Simulation summary

Compound	Symmetry	System	Functional	Remark	Result
Au	Fm-3m	rhodium replacing gold at the 60-degree (1/2)⟨110⟩ dislocation, slip vector 1/2⟨110⟩ on (111), line sense along ⟨110⟩, one defect per 8.7 Å of dislocation length	RPBE on PBEsol geometries	the same calculation in r2SCAN missed its lab check in other metals	Eb to the dislocation, positive if attractive 0.04 eV
Ir	Fm-3m	Cu solute atom at the (111) surface, surface: vicinal (332) (unreconstructed), step: B (close-packed, triangular microfacet), terrace width: 12.5 Å, line density: 1 Cu/8.1 Å of step, site: substitutional Cu_Ir (top layer, step foot)	PBEsol	-	height relative to the unrelaxed step edge -2.16 angstrom; lateral distance from the unrelaxed step edge (positive towards the lower terrace) 0.89 angstrom; d_min(Cu-Ir) 2.63 angstrom